Simulation summary

DFT-r2SCAN predicts that a Zn atom (neighbours O at 1.87, 1.96, 2.01 and 2.08 Å; nearest metal Zn at 2.93 Å; 3.71 Å from the defect) at interstitial H (charge 0; as H on metal; nearest metals Zn at 1.7 Å, Zn at 1.7 Å, Zn at 2.8 Å, Zn at 3.0 Å and Zn at 3.1 Å) in amorphous phase of In-Ga-Zn-O with 1:3:6 cation stoichiometry (remark: a learned potential made the glass; the structure isn't a minimum in HSE06; the isotropic part lacks core polarization; this form is never the stable one in HSE06) has an isotropic value of the ⁶⁷Zn hyperfine A tensor of -8.2 MHz, a smallest-magnitude principal value of the ⁶⁷Zn hyperfine tensor of -7.3 MHz, an intermediate-magnitude principal value of the ⁶⁷Zn hyperfine tensor of -8.0 MHz and a principal value of A(⁶⁷Zn) with the largest magnitude of -9.3 MHz.
LAK on r²SCAN geometries gives a Zn atom (neighbours O at 1.93, 2.10 and 2.11 Å; H at 1.58 Å; nearest metal Ga at 2.84 Å; 1.58 Å from the defect) at an O vacancy holding one H (charge 0; as H on metal; the missing O was bonded to 1 Ga and 2 Zn; nearest metals Zn at 1.5 Å, Zn at 2.1 Å, Ga at 2.7 Å, Ga at 3.0 Å and Ga at 3.4 Å) in gallium zinc oxide (amorphous, 1 Ga per 1 Zn) (remark: not checked against measurements; a learned potential made the glass; the isotropic part lacks core polarization; this form is never the stable one in HSE06) an isotropic value of the ⁶⁷Zn hyperfine A tensor of 6.9 MHz, a smallest-magnitude principal value of the ⁶⁷Zn hyperfine tensor of 6.7 MHz, an intermediate-magnitude principal value of the ⁶⁷Zn hyperfine tensor of 6.7 MHz and a principal value of A(⁶⁷Zn) with the largest magnitude of 7.5 MHz.